Simulation summary

* Mg2Pd3Sb (P-3m1): OFR2 mean density of states in a window of roughly ±0.2 eV centred on E_F 0.370 states/eV per atom
* Pt3Au2 (P-3m1), (11-20) plane strained biaxially by +1%: DFT-r2SCAN mean density of states in a window of roughly ±0.2 eV centred on E_F 0.872 states/eV per atom, E(ε) − E(0) 2.694 meV per atom, mean in-plane normal stress in the tension-positive convention 2.782 GPa
* TiPd2Cu (I4/mmm): DFT-HSE06 mean density of states in a window of roughly ±0.2 eV centred on E_F 0.389 states/eV per atom, ⟨v_F⟩ 5.104 10⁵ m/s
* CuPO2 (I-42d), on the lattice of CuBO2: DFT-PBEsol mean density of states in a window of roughly ±0.2 eV centred on E_F 0.362 states/eV per atom
* fluorite-type PtIn2, (111) in-plane biaxial strain of +2.4%, no out-of-plane cell relaxation: DFT-PBEsol mean density of states in a window of roughly ±0.2 eV centred on E_F 0.398 states/eV per atom, ⟨v_F⟩ 10.88 10⁵ m/s, E(ε) − E(0) 17.17 meV per atom, mean in-plane normal stress in the tension-positive convention 4.959 GPa
* SbP3 (R32), on the lattice of AsP3: TASK mean density of states in a window of roughly ±0.2 eV centred on E_F 0.356 states/eV per atom, ⟨v_F⟩ 4.467 10⁵ m/s
* CuRh2Al4 (Cmmm): rev-vdW-DF2 mean density of states in a window of roughly ±0.2 eV centred on E_F 0.385 states/eV per atom
* ZnPd5As (P4/mmm), fixed MgPd5As cell: PBEsol+SOC mean density of states in a window of roughly ±0.2 eV centred on E_F 0.457 states/eV per atom
* Ti3Al5 (Pmmm): DFT-HSE06 mean density of states in a window of roughly ±0.2 eV centred on E_F 0.427 states/eV per atom
* BaPdP (P63/mmc): DFT-r2SCAN (remark: doubtful) mean density of states in a window of roughly ±0.2 eV centred on E_F 0.605 states/eV per atom
* Hg5SSe4 (I4/mmm): TM mean density of states in a window of roughly ±0.2 eV centred on E_F 0.461 states/eV per atom
* RhPdAs (P4/nmm): DFT-r2SCAN mean density of states in a window of roughly ±0.2 eV centred on E_F 0.140 states/eV per atom, orientationally averaged unscreened plasma frequency 3.067 eV, unscreened plasma energy in the basal plane 3.245 eV, c-axis Drude plasma frequency 2.675 eV, direction-averaged resistivity scaling figure of merit (ρ_0λ) 34.24 10⁻¹⁶ Ω m², in-plane ρ_0 × λ (⊥ c) 30.44 10⁻¹⁶ Ω m²
* Mn3Mo (Immm), (001) plane strained biaxially by -2.4%: DFT-r2SCAN (remark: doubtful) mean density of states in a window of roughly ±0.2 eV centred on E_F 0.579 states/eV per atom, ⟨v_F⟩ 3.419 10⁵ m/s, spin polarisation of the electronic states near the Fermi level -27.07 %, highest spin magnetic moment among all atomic sites 3.355 Bohr magnetons, E(ε) − E(0) 15.31 meV per atom, mean in-plane normal stress in the tension-positive convention -7.293 GPa
* TiOsP (P-62m): HSEsol mean density of states in a window of roughly ±0.2 eV centred on E_F 0.502 states/eV per atom
* CrB4 (Immm), (001) plane strained biaxially by +1.6%: vdW-DF3-opt1 mean density of states in a window of roughly ±0.2 eV centred on E_F 0.135 states/eV per atom, E(ε) − E(0) 7.259 meV per atom, mean in-plane normal stress in the tension-positive convention 9.559 GPa
* TaNi2Ga (P4/mmm), fixed VNi2Ga cell: DFT-r2SCAN mean density of states in a window of roughly ±0.2 eV centred on E_F 0.614 states/eV per atom, ⟨v_F⟩ 4.794 10⁵ m/s, orientationally averaged unscreened plasma frequency 6.657 eV, unscreened plasma energy in the basal plane 6.941 eV, c-axis Drude plasma frequency 6.050 eV, direction-averaged resistivity scaling figure of merit (ρ_0λ) 6.698 10⁻¹⁶ Ω m²
* LaIr2B2N (I4/mmm), +0.8% uniaxial deformation along [001]: r2SCAN+rVV10+SOC mean density of states in a window of roughly ±0.2 eV centred on E_F 0.191 states/eV per atom, E(ε) − E(0) 0.585 meV per atom, stress along the uniaxial loading direction (positive for tension) 1.897 GPa
* Co2Si (P-62m): DFT-PBEsol mean density of states in a window of roughly ±0.2 eV centred on E_F 0.897 states/eV per atom, spin polarisation of the electronic states near the Fermi level -47.73 %, highest spin magnetic moment among all atomic sites 1.075 Bohr magnetons
* AgAlSn (F-43m), fixed PtAlSn cell: DFT-r2SCAN mean density of states in a window of roughly ±0.2 eV centred on E_F 0.261 states/eV per atom, ⟨v_F⟩ 11.20 10⁵ m/s, orientationally averaged unscreened plasma frequency 6.712 eV, direction-averaged resistivity scaling figure of merit (ρ_0λ) 13.03 10⁻¹⁶ Ω m²
* Mn5Si (Cmmm): DFT-PBEsol mean density of states in a window of roughly ±0.2 eV centred on E_F 1.207 states/eV per atom, spin polarisation of the electronic states near the Fermi level 41.73 %, G_H 91.96 GPa, Young's modulus E in the Hill approximation 247.0 GPa, highest spin magnetic moment among all atomic sites 2.175 Bohr magnetons, Hill-averaged Poisson ratio 0.343
* Y2Sc2Se3S (Pm), (001) plane strained biaxially by -2%: HISS mean density of states in a window of roughly ±0.2 eV centred on E_F 0.134 states/eV per atom, E(ε) − E(0) 8.478 meV per atom, mean in-plane normal stress in the tension-positive convention -3.224 GPa
* MgScYAl (F-43m): DFT (LDA) mean density of states in a window of roughly ±0.2 eV centred on E_F 0.614 states/eV per atom, ⟨v_F⟩ 3.180 10⁵ m/s, G_H 41.56 GPa, Young's modulus E in the Hill approximation 103.2 GPa, elastic constant C11 91.12 GPa, elastic constant C12 54.29 GPa
* rhombohedral LaCuO3, (10-10) plane strained biaxially by -0.5%: DFT (LDA) mean density of states in a window of roughly ±0.2 eV centred on E_F 0.260 states/eV per atom, E(ε) − E(0) 0.429 meV per atom, mean in-plane normal stress in the tension-positive convention -1.249 GPa
* Ga4NPAs2 (P-42m): DFT-PBEsol mean density of states in a window of roughly ±0.2 eV centred on E_F 0.088 states/eV per atom
* Sn3SSe3Te2 (P3m1): BEEF-vdW mean density of states in a window of roughly ±0.2 eV centred on E_F 0.303 states/eV per atom
* Ag3Si (Pmm2): DFT-HSE06 mean density of states in a window of roughly ±0.2 eV centred on E_F 0.241 states/eV per atom, ⟨v_F⟩ 10.99 10⁵ m/s
* WMo2Pt (P4_2/mmc): r2SCAN+D3(BJ)-ATM+SOC mean density of states in a window of roughly ±0.2 eV centred on E_F 0.901 states/eV per atom
* ScMoC2 (P6_3/mmc): DFT-HSE06 mean density of states in a window of roughly ±0.2 eV centred on E_F 0.537 states/eV per atom
* In5N2As3 (R3m), at 3 GPa: HSE03 mean density of states in a window of roughly ±0.2 eV centred on E_F 0.073 states/eV per atom
* LiTl (Pm-3m): DFT-PBEsol mean density of states in a window of roughly ±0.2 eV centred on E_F 0.334 states/eV per atom, ⟨v_F⟩ 13.20 10⁵ m/s, G_H 18.75 GPa, Young's modulus E in the Hill approximation 47.21 GPa, elastic constant C11 46.83 GPa, elastic constant C12 25.57 GPa
* CaLa2Mg (P4mm): DFT-HSE06 mean density of states in a window of roughly ±0.2 eV centred on E_F 1.024 states/eV per atom, ⟨v_F⟩ 2.848 10⁵ m/s
* ZrVP (P-62m): AM05 mean density of states in a window of roughly ±0.2 eV centred on E_F 0.886 states/eV per atom, spin polarisation of the electronic states near the Fermi level -18.48 %, highest spin magnetic moment among all atomic sites 0.758 Bohr magnetons